DFT results

Al(CH<sub>3</sub>CH(CH<sub>2</sub>)CH<sub>3</sub>)2(Cp)* → Al(CH<sub>3</sub>CH(CH<sub>2</sub>)CH<sub>3</sub>)2* + (Cp)* on the Al/Ir-terminated IrAl(110) surface was studied in optB88-vdW//rev-vdW-DF2 (remark: the same calculation in rev-vdW-DF2 missed its lab check), where its activation energy (E<sub>a</sub>) relative to the adsorbed reactant state equals 0.20 eV and its TS energy vs. gas-phase reactant equals -2.79 eV.

An N atom (bonded to 2 C and Si, and to Cu of the surface) of intact adsorbed SiMe3(NMe2) on bare Cu(111) (coverage 1.14 per nm²) was studied in r2SCAN+rVV10, where its interatomic distance between bonded N and C atoms equals 1.48 Å, its interatomic distance between bonded N and Si atoms equals 1.80 Å, its N–Cu bond length to the surface equals 2.32 Å and its Δz above the uppermost heavy atom of the adsorbate-free surface equals 2.6 Å.

The reaction [C4H10O3P]H* + Ru(EtCp)2 → [C4H10O3P]Ru(EtCp)* + EtCpH (Ru(EtCp)2 = bis(ethylcyclopentadienyl)ruthenium) at a full inhibitor layer of butylphosphonic acid (bound by BuPO3H2 → PC4H10O3* + ½ H2; 5.7 per nm²), less one molecule per cell, on bare Ru(0001) (1.57 nm² cell, gas at 10 Pa) was studied in transition-state theory on rev-vdW-DF2//r2SCAN+rVV10 (remark: not checked against measurements; from a constrained structure, not a true saddle; the final products' energy is unknown; the reference layer relaxed to a lower form; with estimated vibrations), where its base-10 logarithm of the per-site net rate in s⁻¹ at 150 °C, assuming no competing reactions equals -40.3, its base-10 logarithm of the per-site net rate in s⁻¹ at 250 °C, assuming no competing reactions equals -32.9 and its base-10 logarithm of the per-site net rate in s⁻¹ at 350 °C, assuming no competing reactions equals -27.8.

an extra La atom in amorphous SiOCN with 11% H (charge +2, Fermi level at mid-gap, mean over cells' lowest sites) was studied in r2SCAN+rVV10 on r2SCAN geometries (remark: not checked against measurements; the glass is a bond-switching model; charge or spin leaves the guest in some cells), where its heat of solution relative to bulk La equals -0.35 eV and its E<sub>sol</sub> vs. isolated La atom equals -4.57 eV.

thermal ALD of TiAl on Al-terminated γ-TiAl(110) from Ti(CH3CH(CH3)O)4, then AlH3(N(CH3)3) (doses: 10 Pa for 2 s then 100 Pa for 10 s, with 5 s purges) was studied in a mean-field microkinetic model on r2SCAN+rVV10//rev-vdW-DF2 (worse than guessing on published processes) (remark: this model missed its lab check; the model has no sink for the precursor's carbon, so any that stays limits growth; saturation is unsure, as dense layers rebuild the surface; the slab's lower magnetic state isn't used; the cycles deposit an excess of the co-reactant's metal, with solid Al2O3 favoured; the co-reactant alone keeps depositing its own metal), where its net number of Al atoms deposited per unit area per cycle at 300 °C equals 98 atoms/nm², its net number of Ti atoms deposited per unit area per cycle at 300 °C equals 0.00 atoms/nm², its net number of Al atoms deposited per unit area per cycle at 400 °C equals 3900 atoms/nm² and its net number of Ti atoms deposited per unit area per cycle at 400 °C equals 0.0054 atoms/nm².

an isolated Fe⁰–Kr⁰ atom pair (most stable electronic state found, E = 0 for the dissociated atoms) was studied in scalar-relativistic LDA (remark: not checked against measurements), where its interatomic potential energy U(r) at r = 2 Å equals 1.168 eV, its interatomic potential energy U(r) at r = 2.2 Å equals 0.345 eV, its interatomic potential energy U(r) at r = 2.4 Å equals 0.036 eV, its interatomic potential energy U(r) at r = 2.6 Å equals -0.073 eV, its interatomic potential energy U(r) at r = 2.8 Å equals -0.105 eV and its interatomic potential energy U(r) at r = 3 Å equals -0.107 eV.

Within HISS, interstitial H near the interface of orthorhombic Hf0.5Zr0.5O2(100) on amorphous SiO2 (2.7 Å into the amorphous SiO2 from interface 2, bonded to 1 O at charge +1, bonded to 1 Si + 1 Zr at charge -1) (remark: one site in one model; its depth differs with its charge; the same calculation in HSE06 missed its lab check) is found to have an effective U for charge state 0 of -4.37 eV.

Ordered As-for-Si substitution (1 per 8 Si sites) in Si (space group #227) (charge-neutral Si<sub>7</sub>As cell with P-43m symmetry, under [111] uniaxial tensile stress, remaining stresses zero) was studied in r²SCAN, where its transverse strain perpendicular to the loading direction and to [1-10] at 1% tensile strain equals -0.3 %, its transverse strain perpendicular to the loading direction and to [1-10] at 2.5% tensile strain equals -0.7 %, its transverse strain perpendicular to the loading direction and to [1-10] at 5% tensile strain equals -1.3 %, its transverse strain perpendicular to the loading direction and to [1-10] at 7.5% tensile strain equals -1.7 %, its transverse strain perpendicular to the loading direction and to [1-10] at 10% tensile strain equals -1.9 % and its transverse strain perpendicular to the loading direction and to [1-10] at 12.5% tensile strain equals -2.2 %.

the Wulff shape of zinc blende (F-43m) AlN (bare, built from the faces (110)) was studied in r2SCAN+rVV10 (remark: not checked against measurements), where its area share of the (110) faces equals 100 %.

Within transition-state theory with Eckart tunneling on ωB97M-V//ωB97X-D3(BJ), BCl<sub>3</sub> + NH<sub>3</sub> → BCl<sub>2</sub>NH<sub>2</sub> + HCl (gas-phase protonolysis) (remark: this method missed its lab check on rates) is found to have a log10 of the per-collision reaction probability at 100 °C in the high-pressure limit of -6.5, a log10 of the per-collision reaction probability at 200 °C in the high-pressure limit of -6.0, a log10 of the per-collision reaction probability at 300 °C in the high-pressure limit of -5.7 and a log10 of the per-collision reaction probability at 400 °C in the high-pressure limit of -5.4.

One NH3 molecule in low-k organosilicate glass (SiCOH) with a 1:3 CH3:Si ratio (Si<sub>30</sub>C<sub>10</sub>O<sub>55</sub>H<sub>30</sub> supercell) (at the migration bottleneck of one glass model, inside a ring with 10 Si and 10 O members, centred 0.9 Å from the nearest atom before gas insertion, tightest contact 2.10 Å from guest H to host O) was studied in transition-state theory on r2SCAN+rVV10 (remark: not checked against measurements; the glass is a bond-switching model; a lower path may be missing; uncertain by an order of magnitude or more; a real film may be far more permeable), where its log10 of that cell's dilute-gas permeability in mol/(m s Pa) at 200 °C equals -19.5 and its log10 of that cell's dilute-gas permeability in mol/(m s Pa) at 400 °C equals -18.2.

The ligand transfer O* + Hhfac → O-H* + hfac*, which hands hfac to a top W atom (originally bonded to 5 O) on uncovered monoclinic WO<sub>3</sub> (001) (A = 1.08 nm² per surface cell) was studied in r2SCAN+rVV10 (remark: not checked against measurements), where its pre-reaction adsorption energy, negative for a bound state equals -1.03 eV.

A B atom (in B2H5; bonded to 3 H and B, and to Si and Co of the surface) of reacted B2H6 (split into B2H5 (on Co and Si) and H (on Co)) on (111)-oriented CoSi<sub>2</sub> with a bare surface ending in the atomic planes Si, Co, Si (adsorbed at an areal density of 0.91/nm²) was studied in r2SCAN+rVV10 (remark: other products may be lower), where its interatomic distance between bonded B and H atoms equals 1.32 Å, its length of the B–B bond equals 1.74 Å, its B–Si bond length to the surface equals 1.98 Å, its B–Co bond length to the surface equals 2.08 Å and its Δz above the uppermost heavy atom of the adsorbate-free surface equals 1.5 Å.

the gas-phase dissociative electron attachment e⁻ + MoO2EtCl → MoO2Cl + C2H5⁻ was studied in ωB97M-V//ωB97X-D3(BJ) (remark: not checked against measurements), where its thermodynamic threshold (T = 0 K) equals 3.03 eV.

Within rev-vdW-DF2, a 5-layer WSe<sub>2</sub> slab with the stacking sequence AbA BcB AbA BcB AbA (anion positions in capital letters, lowest atomic plane first) (remark: not checked against measurements) is found to have a distance between neighboring atomic planes at the interface of layers 1 and 2 from the bottom of 3.184 Å, a distance between neighboring atomic planes at the interface of layers 2 and 3 from the bottom of 3.186 Å, a distance between neighboring atomic planes at the interface of layers 3 and 4 from the bottom of 3.186 Å and a distance between neighboring atomic planes at the interface of layers 4 and 5 from the bottom of 3.184 Å.

The reaction Mo(PhEt)2 → C16H19Mo* + H* (by C-H scission, on the surface's metal atoms; Mo(PhEt)2 = bis(ethylbenzene)molybdenum) at a full inhibitor layer of pyridine (bound by pyridine → C5H4N* + ½ H2; 4.5 per nm²), less one molecule per cell, on bare TiN(100) (1.78 nm² cell) was studied in r2SCAN+rVV10 (remark: not checked against measurements; a structure isn't fully relaxed; an unconfirmed saddle), where its transition-state energy relative to the separated reactants equals 1.47 eV and its ΔE<sub>TS</sub>, inhibited minus uninhibited surface, each at its best site equals 1.54 eV.

A free-standing 0.56 nm diameter [10-10] nanowire of Co (space group P63/mmc) (10 atoms per repeat, 300 K, current along the wire) was studied in RPBE on rescaled PBEsol geometries (remark: not checked against measurements; a lower magnetic state may have been missed), where its Sharvin conductance equals 3.94 G₀, its Sharvin conductance per unit area equals 1.20 ×10¹⁵ S/m², its ballistic conductance per area normalized to the bulk value equals 1.15, its conductivity ratio σ/σ<sub>bulk</sub> assuming equal, constant relaxation times equals 1.31 and its majority-spin ballistic conductance fraction G<sub>maj</sub>/(G<sub>maj</sub> + G<sub>min</sub>) equals 62 %.

Within DD-PBE0 + transition-state theory with r2SCAN prefactors, V_O in amorphous Ga-Zn-O (Ga:Zn = 1:5 at. ratio) (avg. over sites) (remark: a learned potential made the glass; not checked against measurements) is found to have a log10 of the vacancy jump rate in Hz at 100 °C, lowest-barrier jump, charge state +2 of 2.1, a log10 of the vacancy jump rate in Hz at 250 °C, lowest-barrier jump, charge state +2 of 5.3 and a log10 of the vacancy jump rate in Hz at 400 °C, lowest-barrier jump, charge state +2 of 7.0.

LiTaO3 (space group R3c) (LiNbO3-type structure, in tension along [10-1-1], other stresses relaxed) was studied in r²SCAN, where its interatomic distance of the most elongated Ta-O neighbor pair at 8.8% strain in tension equals 2.417 Å, its interatomic distance of the most elongated Ta-O neighbor pair at 10% strain in tension equals 2.475 Å and its interatomic distance of the most elongated Ta-O neighbor pair at 12.5% strain in tension equals 2.587 Å.

Within ωB97M-V//ωB97X-D3(BJ), the gas-phase dissociation GeCl2(NMe2)⁻ → GeCl2⁻ + NMe2 (remark: not checked against measurements) is found to have an E<sub>diss</sub> at 0 K of 2.83 eV.

Within r2SCAN on HSE06 geometries, a phosphorus substitutional on oxygen (P<sub>O</sub>) in β-Ga<sub>2</sub>O<sub>3</sub> (space group #12) (charge +2, spin 1/2, on the O site with 3 Ga at a mean 1.91 Å, about C1 symmetry, nucleus: O with 3 Ga at 1.82 to 1.92 Å, 3.07 Å from the atom with the most spin) (remark: this charge is never the stable one) is found to have an oxygen-17 quadrupole coupling constant (QCC) of 6.46 MHz and a ∫(ρ↑ − ρ↓) dV over the atom's Voronoi cell of 0.034 electrons.

w-ZnO (film orientation (0001), biaxial strain +1%, domain state: single) was studied in r2SCAN+rVV10 (remark: not checked against measurements), where its e33 equals 1.47 C/m², its e31 equals -0.60 C/m², its e15 equals -0.49 C/m² and its piezoelectric stress constant e<sub>31</sub>,f of a clamped thin film equals -1.42 C/m².

the aqueous cleavage of the Al-N bond of [Al(OH)3-NH2]⁻ (a cluster model of AlN in an alkali) by acid hydrolysis with H3O⁺ (3 further explicit waters, etchant at 1 mol/L, hydrolysis) was studied in r2SCAN-D4/SMD//B3LYP-D4 (remark: this method missed its lab check; the metal has fewer neighbors than in many solids, so may react far more easily than its film; the metal may hold too few waters; ωB97M-V's barriers on metals are below measured ones), where its Gibbs free energy of activation ΔG‡ at 25 °C for the greatest climb from the reactants or any previously reached minimum equals 29.5 kJ/mol and its log10 k (Eyring, per bond, k in s⁻¹, 25 °C, 1 M etchant) equals 7.6.

Within ωB97X-D3(BJ), an intermediate of the gas-phase ligand exchange Pt(CH3)3Cp + AlH3 → PtH(CH3)2Cp + AlH2(CH3) (singlet, with both the old and the new bonds) is found to have an entropy relative to the separated reactants at 298 K and 1 bar of -161.3 J/(mol K), a Pt–Al distance for the extra bond between the two reactants of 2.51 Å, a Pt-Al MBO (additional reactant–reactant bond) of 0.41, a H–Al distance for the extra bond between the two reactants of 2.00 Å, a H-Al MBO (additional reactant–reactant bond) of 0.15 and a sum of Hirshfeld atomic charges Σq over the fragment from reactant 1 of 0.12 e.